Calculations on the reaction [C4H10O3P]* + Ru(tmm)(CO)3 → [C4H10O3P]Ru(tmm)(CO)2* + CO (Ru(tmm)(CO)3 = tricarbonyl(trimethylenemethane)ruthenium) at a full inhibitor layer of butylphosphonic acid (bound by BuPO3H2 + OH* → PC4H10O3* + H2O; 3.4 per nm²) on a-SiO2 with an OH site density of 4.1 sites/nm² (lateral cell area 1.45 nm², under 10 Pa of gas) with transition-state theory on HSE06-D3(BJ)//r2SCAN+rVV10 (remark: not checked against measurements; an unconfirmed saddle; one patch of a glass that a learned potential made; the slab has a lower form; with estimated vibrations) yield a log10 of the net rate per site in s⁻¹ at 150 °C, ignoring competing reactions of -17.0, a log10 of the net rate per site in s⁻¹ at 250 °C, ignoring competing reactions of -14.1 and a log10 of the net rate per site in s⁻¹ at 350 °C, ignoring competing reactions of -12.1.
Calculations on the reaction NH2* + benzaldehyde → N=C7H6* + H2O on non-crystalline Si3N4 with 4.3 surface NH2 and 4.3 surface NH per square nanometer (lateral cell area 1.16 nm², under 10 Pa of gas) with transition-state theory on rev-vdW-DF2//r2SCAN+rVV10 (remark: this method missed its lab check on sticking probabilities; its edge-sharing tetrahedra may be unusually reactive; one patch of a glass that a learned potential made; the saddle may be that of another motion; the slab has a lower form; with estimated vibrations) yield a log10 of the net rate per site in s⁻¹ at 150 °C, ignoring competing reactions of -13.3, a log10 of the net rate per site in s⁻¹ at 250 °C, ignoring competing reactions of -11.4, a log10 of the net rate per site in s⁻¹ at 350 °C, ignoring competing reactions of -10.1 and a log10 of the net rate per site in s⁻¹ at 450 °C, ignoring competing reactions of -9.1.